First-principles data

A Zn atom (bonded to 4 O; 3.70 Å from the defect) at interstitial H (charge -1; as H on metal; nearest metals In at 1.8 Å, Zn at 1.9 Å, Ga at 2.3 Å, In at 2.6 Å and In at 3.5 Å) in amorphous phase of In-Ga-Zn-O with 2:3:1 cation stoichiometry was studied in HSE06 on r2SCAN geometries (remark: such values missed their lab check; a learned potential made the glass; usually not the lowest form at this charge; includes a lasting rearrangement of the glass), where its quadrupole coupling C_Q of ⁶⁷Zn equals -14.5 MHz.

A Zn atom (bonded to 4 O at 1.90 to 2.15 Å) in Ga-Zn-O in the amorphous phase (Ga:Zn at. ratio 1:1) (non-defective cell, melt-quench realization 3) was studied in LAK on r2SCAN geometries (remark: such values missed their lab check; a learned potential made the glass), where its quadrupole coupling C_Q of ⁶⁷Zn equals -29.0 MHz.

A Zn atom (bonded to 4 O; 3.44 Å from the defect) at interstitial H (charge -1; as a hydroxyl; nearest metals Zn at 2.3 Å, Zn at 2.4 Å, In at 2.8 Å, Zn at 3.0 Å and In at 3.0 Å) in In-Zn-O in the amorphous phase (In:Zn at. ratio 1:2) was studied in HSE06 on r2SCAN geometries (remark: such values missed their lab check; a learned potential made the glass; it may ionize in a larger cell; metals trap two of the electrons, and in HSE06 such forms are almost never as stable as charge +1), where its quadrupole coupling C_Q of ⁶⁷Zn equals 23.7 MHz.

Within DFT-r2SCAN, a Zn atom (bonded to 4 O; 3.82 Å from the defect) at an O vacancy (charge 0; the missing O was bonded to 1 In, 1 Ga and 1 Zn; nearest metals Zn at 1.5 Å, Ga at 1.7 Å, In at 2.5 Å, In at 3.1 Å and Ga at 3.4 Å) in amorphous In-Ga-Zn oxide (In:Ga:Zn = 3:2:1) (remark: such values missed their lab check; a learned potential made the glass) is found to have a quadrupole coupling C_Q of ⁶⁷Zn of -22.9 MHz and a field-gradient asymmetry η of 0.51.

Within LAK on r2SCAN geometries, a Zn atom (bonded to 4 O; 2.73 Å from the defect) at interstitial H (charge +1; as a hydroxyl; nearest metals Ga at 2.2 Å, Zn at 2.3 Å, Zn at 2.3 Å, Zn at 2.7 Å and Zn at 2.8 Å) in amorphous phase of In-Ga-Zn-O with 1:3:6 cation stoichiometry (remark: such values missed their lab check; a learned potential made the glass; includes a lasting rearrangement of the glass) is found to have a quadrupole coupling C_Q of ⁶⁷Zn of 24.3 MHz.

A Zn atom (neighbours O at 1.90, 1.95, 2.01 and 2.11 Å; nearest metal Zn at 3.18 Å; 3.47 Å from the defect) at interstitial H (charge +1; as a hydroxyl; nearest metals Ga at 2.5 Å, Zn at 2.5 Å, Zn at 2.8 Å, Ga at 3.0 Å and Zn at 3.3 Å) in Ga-Zn-O in the amorphous phase (Ga:Zn at. ratio 1:2) was studied in LAK on r2SCAN geometries (remark: such values missed their lab check; a learned potential made the glass; includes a lasting rearrangement of the glass), where its quadrupole coupling C_Q of ⁶⁷Zn equals -21.7 MHz and its field-gradient asymmetry η equals 0.67.

A Zn atom (bonded to 4 O; 3.62 Å from the defect) at an O vacancy (charge +2; the missing O was bonded to 4 Zn; nearest metals Zn at 1.5 Å, Zn at 1.9 Å, Zn at 2.8 Å, Zn at 2.9 Å and Zn at 3.0 Å) in amorphous In-Zn oxide (In:Zn = 1:3) was studied in HSE06 on r2SCAN geometries (remark: such values missed their lab check; a learned potential made the glass; includes a lasting rearrangement of the glass), where its quadrupole coupling C_Q of ⁶⁷Zn equals -8.2 MHz.

A Zn atom (bonded to 4 O; 3.14 Å from the defect) at interstitial H (charge +1; as a hydroxyl; nearest metals Zn at 2.3 Å, Zn at 2.4 Å, Zn at 2.4 Å, Ga at 2.6 Å and Zn at 3.1 Å) in amorphous Ga-Zn oxide (Ga:Zn = 1:5) was studied in LAK on r2SCAN geometries (remark: such values missed their lab check; a learned potential made the glass; includes a lasting rearrangement of the glass; the sign means little, as η is near 1), where its quadrupole coupling C_Q of ⁶⁷Zn equals 18.2 MHz.

Within HSE06 on r2SCAN geometries, a Zn atom (bonded to 4 O; 2.32 Å from the defect) at an O vacancy (charge 0; the missing O was bonded to 1 In and 3 Zn; nearest metals Zn at 1.5 Å, In at 1.9 Å, Zn at 2.3 Å, Zn at 2.5 Å and Zn at 3.7 Å) in amorphous In-Ga-Zn oxide (In:Ga:Zn = 2:1:2) (remark: such values missed their lab check; a learned potential made the glass) is found to have a quadrupole coupling C_Q of ⁶⁷Zn of -22.9 MHz.

Within HSE06 on r2SCAN geometries, a Zn atom (bonded to 4 O; to 5 O without the defect; 2.42 Å from the defect) at an O vacancy (charge +2; the missing O was bonded to 2 Ga and 2 Zn; nearest metals Ga at 2.0 Å, Zn at 2.4 Å, Ga at 2.8 Å, Zn at 2.9 Å and Zn at 3.3 Å) in amorphous phase of In-Ga-Zn-O with 1:4:1 cation stoichiometry (remark: such values missed their lab check; a learned potential made the glass) is found to have a quadrupole coupling C_Q of ⁶⁷Zn of -18.1 MHz.

A Zn atom (bonded to 4 O; to 5 O without the defect; 2.31 Å from the defect) at an O vacancy (charge +2; the missing O was bonded to 2 Ga and 2 Zn; nearest metals Ga at 2.1 Å, Zn at 2.2 Å, Zn at 2.3 Å, Ga at 2.4 Å and In at 3.4 Å) in non-crystalline InGaZnO4 formed by cooling at 3 kelvin per picosecond was studied in HSE06 on r2SCAN geometries (remark: such values missed their lab check; a learned potential made the glass; the sign means little, as η is near 1), where its quadrupole coupling C_Q of ⁶⁷Zn equals -17.7 MHz.

Within r2SCAN with semicore states, a Zn atom (bonded to 4 O at 1.89 to 2.17 Å) in In-Zn-O in the amorphous phase (In:Zn at. ratio 2:1) (non-defective cell, melt-quench realization 7) (remark: such values missed their lab check; a learned potential made the glass; the sign means little, as η is near 1) is found to have a quadrupole coupling C_Q of ⁶⁷Zn of 28.0 MHz.